{"formula": "reaction Mo(CH3NCH2)(N(CH3)2)* → Mo(N(CH3)2)* + CH3NCH2* on Mo(321)", "xc": "optB88-vdW//rev-vdW-DF2", "remark": "this method puts whole depositions too far uphill", "reaction energy at infinite separation of the adsorbed species [eV]": 0.20}
{"formula": "vitreous As2Se3", "case": "reaction As-Se + H2O → As-OH + H-Se of one molecule with one As-Se bond, in the reactant complex for cleavage of one typical As–Se bond (length 2.43 Å, As–Se–As angle 98°, As center bound to 3 Se, departing Se to 2 As)", "xc": "r2SCAN+rVV10", "remark": "a learned potential made the glass", "QTAIM charge of the attacked As center [e]": 0.55, "net Bader charge on the departing Se [e]": -0.43, "Bader charge on the O atom of the molecule [e]": -1.26, "Bader charge of the transferred hydrogen [e]": 0.61}
{"formula": "SiFN(CH3)2* → SiN(CH3)2* + F* on the Si-terminated Mo3Si(110) surface", "xc": "harmonic transition-state theory on optB88-vdW//rev-vdW-DF2", "remark": "the same calculation in rev-vdW-DF2 missed its lab check on barriers", "log10 k_fwd (s⁻¹) at 200 °C": 3.7, "log10 k_fwd (s⁻¹) at 300 °C": 5.3, "log10 k_fwd (s⁻¹) at 400 °C": 6.5, "log10 k_b (s⁻¹ per site, unit coverages) at 300 °C": 8.7}
{"formula": "bare Ru(0001)", "case": "tetrakis(tert-butoxo)hafnium adsorbed on a full inhibitor layer of butanethiol (bound by BuSH → C4H9S* + ½ H2; 5.7 per nm²), 1.57 nm² cell", "xc": "rev-vdW-DF2//r2SCAN+rVV10", "remark": "not checked against measurements", "molecular adsorption energy (negative if bound) [eV]": -0.65}
{"formula": "gas-phase dissociative ionization e⁻ + TiMeCl3 → TiMeCl2⁺ + Cl + 2 e⁻", "xc": "ωB97M-V//ωB97X-D3(BJ)", "remark": "not checked against measurements", "thermochemical threshold at 0 K [eV]": 12.43}
{"formula": "Ni adatom on bare AlN(10-10)", "xc": "r2SCAN+rVV10", "remark": "functionals disagree on its spin", "shortest distance to an N atom at the transition state of the lowest-barrier hop [Å]": 1.86, "height above the topmost atom of the clean surface at the saddle point of the lowest-barrier hop [Å]": 1.59, "Bader charge at the transition state of the lowest-barrier hop [e]": -0.12, "size of the adatom's Hirshfeld spin moment at the activated state of the easiest hop [μ_B]": 0.35}
{"formula": "rocksalt ZnO", "case": "stress-free, space group Fm-3m, pseudocubic axes a ≤ b ≤ c, single domain at 0 K and fixed strain", "xc": "GGA-PBEsol", "remark": "not checked against measurements; the relaxation didn't fully converge; the gap is narrow, which makes responses unsure", "c-axis large-signal dielectric constant κ for a ±1 MV/cm field swing": 26.1, "ΔP_c at 1 MV/cm [μC cm⁻²]": 2.22, "energy storage density at 1 MV/cm along c [J/cm³]": 1.11}
{"formula": "the reaction HCOOH* + I* → HCOO* + HI* on Cu(111)", "xc": "rev-vdW-DF2", "remark": "this method missed its lab check; the top lies below the separated reactants or products", "activation energy relative to the separately adsorbed reactants [eV]": 1.11}
{"formula": "hydroxylated monoclinic ZrO2(-111), with 4.5 bridging OH per nm²", "case": "reaction O-H* + MoCl5 → O-MoCl4* + HCl, 1.33 nm² cell", "xc": "rev-vdW-DF2//r2SCAN+rVV10", "remark": "r2SCAN+rVV10 missed its lab check on barriers; a lower path may exist", "transition-state energy relative to the separated reactants [eV]": -1.70}
{"formula": "native copper oxide modeled as Cu2O(100) with 5.6 bridging OH nm⁻²", "case": "bis(dimethylamino)dimethylsilane adsorbed, cell footprint 1.43 nm²", "xc": "transition-state theory on optB88-vdW//r2SCAN+rVV10", "remark": "not checked against measurements", "E_a(molecular desorption, 250 °C) in the Arrhenius rate law [eV]": 1.01, "log10(k_des/s⁻¹) for molecular desorption at 150 °C": 7.3, "log10(k_des/s⁻¹) for molecular desorption at 250 °C": 9.6, "log10(k_des/s⁻¹) for molecular desorption at 350 °C": 11.1, "log10(k_des/s⁻¹) for molecular desorption at 450 °C": 12.2}
{"formula": "clean Ge(001)-(2×1) surface, ε_xx = ε_yy = −3.0%", "case": "reaction SiH2Cl2(g) → SiH2Cl* + Cl* (dissociative adsorption; the two halves go to facing atoms of two dimer rows) at whichever two nearby dimer atoms give the lowest path (bare Ge and bare Ge), cell cross-section 2.41 nm² parallel to the surface", "xc": "HSE06-D3(BJ)//r2SCAN+rVV10", "remark": "not checked against measurements", "energy of adsorption before reaction, with negative values for bound states [eV]": -0.65, "energy of the product relative to the separated reactants [eV]": -1.29}
{"formula": "pristine cobalt (0001) substrate", "case": "surface Co atom (bonded to 9 Co, and to 2 F of the adsorbate; 0.2 Å above the adsorbate-free surface's top heavy atom) beside reacted NF3 (split into N (on Co) and 3 × F (on Co)), coverage 1.19 × 10¹⁴ cm⁻²", "xc": "r2SCAN+rVV10", "remark": "other products may be lower", "d_min(Co–Co) [Å]": 2.48, "longest Co-Co bond distance [Å]": 2.57, "Co–F(ads) bond length [Å]": 2.05}